Computed values

compound & symmetry & case & functional & remark & result \\
\hline
Ti2MnRh2CoAl2 & P-4m2 & - & hybrid DFT (HSE06) & doubtful: the average over energy may be far from the value at the Fermi level itself, and can even change the other way & electronic DOS in a window of about ±0.4 eV centered on the Fermi energy 0.078 states/eV per atom \\
tetragonal iron disilicide & - & Co$_{Fe}$, 12.5% Co-doped & PBEsol+SOC & - & electronic DOS in a window of about ±0.4 eV centered on the Fermi energy 0.437 states/eV per atom; largest local spin magnetic moment μ$_{spin}$ 0.167 μB; largest orbital moment magnitude on any atom 0.006 μB \\
MgRh$_4$Al$_3$ & #123 & - & HSEsol & - & electronic DOS in a window of about ±0.4 eV centered on the Fermi energy 0.139 states/eV per atom \\
Ca$_2$MgPt$_4$Si$_3$ & #115 & In$_{Si}$ (4-fold site), substitution level 1/12 & DFT-PBEsol & - & electronic DOS in a window of about ±0.4 eV centered on the Fermi energy 0.489 states/eV per atom \\
PbNbO$_3$ & #221 & V$_{Pb}$ (q = 0), 40-atom simulation cell & TPSS & - & electronic DOS in a window of about ±0.4 eV centered on the Fermi energy 0.321 states/eV per atom \\
WMo$_2$Ru$_3$ & #187 & - & DFT (r2SCAN) & - & electronic DOS in a window of about ±0.4 eV centered on the Fermi energy 0.866 states/eV per atom \\
TiW & #139 & Ta$_{Ti}$ (14-fold site), substitution level 1/16 & DFT (r2SCAN) & - & electronic DOS in a window of about ±0.4 eV centered on the Fermi energy 1.250 states/eV per atom \\
CaRuRhC$_2$ & #119 & Ag$_{Ru}$, substitution level 1/5 & DFT-PBEsol & - & electronic DOS in a window of about ±0.4 eV centered on the Fermi energy 0.299 states/eV per atom \\
Hf$_2$Nb$_2$In & #139 & - & r2SCAN+SOC & - & electronic DOS in a window of about ±0.4 eV centered on the Fermi energy 0.846 states/eV per atom \\
Rb$_2$NiBr$_4$Cl$_2$ & #139 & V$_{Rb}$ (q = 0), 36-atom simulation cell & DFT-PBEsol & - & electronic DOS in a window of about ±0.4 eV centered on the Fermi energy 0.425 states/eV per atom \\
La$_2$ZrPd$_9$ & #123 & Zr$_{La}$ (q = 0), 24-atom simulation cell & DFT (r2SCAN) & - & electronic DOS in a window of about ±0.4 eV centered on the Fermi energy 0.167 states/eV per atom \\
A15 W$_3$Si & - & - & r2SCAN-L & - & electronic DOS in a window of about ±0.4 eV centered on the Fermi energy 0.444 states/eV per atom \\
TiCu$_7$Al$_5$ & #5 & - & hybrid DFT (HSE06) & - & electronic DOS in a window of about ±0.4 eV centered on the Fermi energy 0.261 states/eV per atom \\
famatinite Cu$_3$SbS$_4$ & - & Te$_{Cu}$ (site 1 of 2), substitution level 1/12 & r2SCAN+rVV10 & - & electronic DOS in a window of about ±0.4 eV centered on the Fermi energy 0.318 states/eV per atom \\
Ta3NbMoS10 & R3m & neutral S vacancy (site 6 of 10), 45-atom cell & DFT (LDA) & - & electronic DOS in a window of about ±0.4 eV centered on the Fermi energy 0.507 states/eV per atom \\
CoPd$_2$Ni$_2$ & #139 & H$_{i}$ (q = 0), 25-atom simulation cell & DFT (r2SCAN) & - & electronic DOS in a window of about ±0.4 eV centered on the Fermi energy 0.980 states/eV per atom; degree of spin polarisation around E$_F$ -69.93 %; total spin moment m$_s$ of the cell 20.91 μB; largest local spin magnetic moment μ$_{spin}$ 2.166 μB \\
Sc$_2$HfPt$_9$ & #123 & - & DFT (r2SCAN) & - & electronic DOS in a window of about ±0.4 eV centered on the Fermi energy 0.512 states/eV per atom \\
famatinite-type Cu$_3$SbSe$_4$ & - & - & MS-B86bl & - & electronic DOS in a window of about ±0.4 eV centered on the Fermi energy 0.336 states/eV per atom \\
Pt$_2$CuAl$_3$ & #123 & - & AM05 & - & electronic DOS in a window of about ±0.4 eV centered on the Fermi energy 0.290 states/eV per atom \\
Ti$_3$Nb$_2$Ge$_3$ & #193 & V$_{Ge}$ (q = 0), 32-atom simulation cell & DFT (r2SCAN) & - & electronic DOS in a window of about ±0.4 eV centered on the Fermi energy 0.715 states/eV per atom \\
A15 Nb$_3$Pt & #223 & - & MS-B86bl & - & electronic DOS in a window of about ±0.4 eV centered on the Fermi energy 1.084 states/eV per atom \\
Nb6RhAu & Pm-3 & V substituting for Nb, 1 in 24 & DFT (r2SCAN) & - & electronic DOS in a window of about ±0.4 eV centered on the Fermi energy 0.977 states/eV per atom \\
TaVCr4Mo2 & P-4m2 & - & DFT-PBEsol & - & electronic DOS in a window of about ±0.4 eV centered on the Fermi energy 0.625 states/eV per atom \\
T′-phase lanthanum cuprate & - & Cl$_{O}$ (4-fold site), substitution level 1/20 & DFT (r2SCAN) & - & electronic DOS in a window of about ±0.4 eV centered on the Fermi energy 0.100 states/eV per atom \\
Zr$_2$Mo$_3$Ir & #194 & - & DFT-PBEsol & - & electronic DOS in a window of about ±0.4 eV centered on the Fermi energy 0.827 states/eV per atom \\
YNb2Fe2 & I4/mmm & neutral N interstitial, 25-atom cell & DFT (r2SCAN) & - & electronic DOS in a window of about ±0.4 eV centered on the Fermi energy 0.705 states/eV per atom \\
Sc$_2$Ir$_3$Sn$_2$ & #160 & Sc$_{Sn}$ (q = 0) (7-fold site), 28-atom simulation cell & SOGGA & - & electronic DOS in a window of about ±0.4 eV centered on the Fermi energy 0.452 states/eV per atom \\
Fe3Pt2Ni3 & Pmmm & neutral Fe-on-Pt antisite, 32-atom cell & BEEF-vdW & - & electronic DOS in a window of about ±0.4 eV centered on the Fermi energy 0.836 states/eV per atom; degree of spin polarisation around E$_F$ -52.98 %; total spin moment m$_s$ of the cell 47.24 μB; largest local spin magnetic moment μ$_{spin}$ 2.971 μB \\
nine-layer rhombohedral barium ruthenate & - & Sb$_{Ru}$ (site 1 of 2), substitution level 1/6 & DFT (r2SCAN) & - & electronic DOS in a window of about ±0.4 eV centered on the Fermi energy 0.517 states/eV per atom \\
Ti$_2$NbRuAl$_4$ & #47 & - & BLYP & - & electronic DOS in a window of about ±0.4 eV centered on the Fermi energy 0.657 states/eV per atom \\
Sc10Ga3As3 & P-62m & - & LAK & doubtful: the average over energy may be far from the value at the Fermi level itself, and can even change the other way & electronic DOS in a window of about ±0.4 eV centered on the Fermi energy 0.584 states/eV per atom \\
Sc$_8$As$_3$Se$_4$ & #12 & - & BLYP & - & electronic DOS in a window of about ±0.4 eV centered on the Fermi energy 0.531 states/eV per atom \\